Calculated properties

With PBE+D3(BJ), we obtain for Pt2SnS6 in P-31m (+2% biaxial strain in (0001), no Poisson relaxation) an electron effective mass m* of 0.71 m0.

Calculations on ordered Si0.5Ge2.5N4 in Pm (-2% isotropic strain within the (010) plane) with PBEsol yield an electron effective mass m* of 0.31 m0.

With PBEsol, we obtain for AlInPAs in Pm (+3% uniaxial deformation along [010]) an electron effective mass m* of 0.09 m0.

Calculations on BiY3O4Se2 in Amm2 (-0.5% isotropic strain within the (010) plane) with PBEsol yield an electron effective mass m* of 0.92 m0.

Calculations on CdMgGeSiO6 in R3 (+1.5% isotropic strain within the (0001) plane) with PBEsol yield an electron effective mass m* of 0.29 m0.

With PBEsol, we obtain for Zn2BeMgS4 in R3m (+1.2% uniaxial deformation along [1-100]) an electron effective mass m* of 0.22 m0.

With PBEsol, we obtain for PbGa2SrO6 in R-3 (under an applied pressure of 3 GPa) an electron effective mass m* of 0.37 m0.

Calculations on Sc3InN4 in C2/m with LDA yield an electron effective mass m* of 0.48 m0.